Calculated properties

Q: What does r²SCAN-D4//PBE0-D3(BJ) give for the gas-phase reaction Sn(NMe2)(OiPr)3 → Sn(NMe2)(OiPr)2 + OiPr (remark: not checked against measurements)?
A: The enthalpy of bond dissociation at 298 K is 269.8 kJ mol⁻¹.

Task: estimate the PBE0-D3(BJ) result for the gas-phase reaction Ru(C2Me2)(CO)4 → Ru(CO)4 + butyne (C2Me2: 2-butyne, butyne: 2-butyne) (remark: this method missed its lab check).
Answer: enthalpy of bond dissociation at 298 K 112.4 kJ mol⁻¹ and ΔrS(298 K, 1 bar) 176 J/(mol K)

Task: estimate the ωB97M(2)//PBE0-D3(BJ) result for the gas-phase reaction Pd(MeCp)(allyl) → Pd(allyl) + MeCp (remark: not checked against measurements).
Answer: enthalpy of bond dissociation at 298 K 340.7 kJ mol⁻¹

Q: What does PBE0-D3(BJ) give for the gas-phase reaction Se(OEt)2 → Se(OEt) + OEt (remark: not checked against measurements)?
A: The enthalpy of bond dissociation at 298 K is 224.8 kJ mol⁻¹ and the ΔrS(298 K, 1 bar) is 195 J/(mol K).

Task: estimate the PBE0-D3(BJ) result for the gas-phase reaction Zr(iPr)(NMe2)3 → Zr(NMe2)3 + iPr (remark: not checked against measurements).
Answer: enthalpy of bond dissociation at 298 K 253.1 kJ mol⁻¹ and ΔrS(298 K, 1 bar) 187 J/(mol K)

Q: What does CCSD(T)//PBE0-D3(BJ) give for the gas-phase reaction ReCp(C2H4)(CO)2 → ReCp(C2H4)(CO) + CO (remark: not checked against measurements)?
A: The enthalpy of bond dissociation at 298 K is 234.1 kJ mol⁻¹.

Task: estimate the PBE0-D3(BJ) result for the gas-phase reaction BBr3(SMe2) → BBr3 + Me2S (remark: this method missed its lab check).
Answer: enthalpy of bond dissociation at 298 K 90.0 kJ mol⁻¹ and ΔrS(298 K, 1 bar) 166 J/(mol K)

Q: What does r²SCAN-D4//PBE0-D3(BJ) give for the gas-phase reaction Se(SiMe3)2 → Se(SiMe3) + SiMe3?
A: The enthalpy of bond dissociation at 298 K is 329.6 kJ mol⁻¹.